Calculated properties

We ran HSE06 on Cd substituting for Pd in RhPdGa (I4mm) (1 in 9) and found that its substitution energy is 0.38 eV.
When the (11-20) surface of Sc2CS (P63/mmc) (6.8 Å film) is calculated with r2SCAN, the electron affinity χ is 3.04 eV.
We ran HSE06 on Pt(Si) (10-fold site) in Ta₅Si₃ (Fmmm, No. 69) (1 in 12) and found that its density of states within about 0.4 eV of the Fermi energy is 0.251 states/eV per atom.
When MgRuGa (Amm2, No. 38) is calculated with HSE06, the calculated VBM–CBM gap is 0.00 eV.
When MgCu₂In₂S₅ (Cm, No. 8) is calculated with PBEsol, the volume per atom is 21.2 Å³/atom.
When Cd(Ti) in geikielite (MgTiO₃) (7.14% Cd) is calculated with HLE17, the total magnetic moment per cell is 2 μB and the largest atomic spin magnetic moment is 0.411 μB.
We ran r2SCAN on In₂ZnN (Cmcm, No. 63) and found that its mass density is 7.596 g cm⁻³, its average nearest-neighbor distance ⟨d_NN⟩ is 2.424 angstrom, its unit-cell edge length a is 3.359 angstrom, its cell parameter along the b axis is 16.59 angstrom, its length of lattice vector c is 4.848 angstrom and its average bond length from In to its 2 closest atoms is 2.353 angstrom.
We ran r²SCAN+D3(BJ) on NbPtS₃Te (Pm, No. 6) and found that its incompressibility is 53 GPa.
We ran r²SCAN+rVV10 on Al(In) in AgCd₂InS₄ (I-42m, No. 121) (1 in 5) and found that its substitution energy is -1.35 eV.
We ran PBEsol on a neutral Ba vacancy in BaPd3Ga2 (P6/mmm) (36-atom cell) and found that its density of states within about 0.4 eV of the Fermi energy is 0.302 states/eV per atom.
When the (010) face of SrZn₂Sn₂ (P2₁/m, No. 11) (6.8 Å film) is calculated with r²SCAN+SOC (remark: doubtful), the density of states within about 0.2 eV of the Fermi energy is 0.408 states/eV per atom.
When Ag₇AuGa₂Sb (Cm, No. 8) is calculated with PBEsol, the density of states within about 0.4 eV of the Fermi energy is 0.306 states/eV per atom.
We ran PBEsol on Ir(Ru) in Ba₂LaRuO₆ (P-1, No. 2) (1 in 4) (remark: not the ground state; doubtful: the moment doesn't fit the electron count, so bands are partly filled on this k-mesh) and found that its calculated maximum gap around the Fermi energy is 0.252 eV and its calculated E_gap (HOMO-LUMO) is 0.000 eV.
We ran HSE06+D3(BJ) on Se(S) (site 2 of 4) in ordered Hf₀.₂₅Zr₀.₇₅S₂ (P2/m, No. 10) (1 in 24) and found that its calculated maximum gap around the Fermi energy is 1.353 eV and its calculated E_gap (HOMO-LUMO) is 1.353 eV.
When neutral v(O) (next to 1 Ca, 1 Mn and 1 W) in Ca₂MnWO₆ (P2₁/c, No. 14) (40-atom cell, from the pure elements) is calculated with r2SCAN (remark: not the ground state; doubtful), the defect formation enthalpy ΔH_f is 5.98 eV.
When a (100) surface slab of Hf₂TaSi₂ (about 14 Å thick (on the ordered crystal's own axes), with Ti for the outermost Hf) is calculated with HSE06, the net magnetic moment μ is 0.16 Bohr magnetons per atom.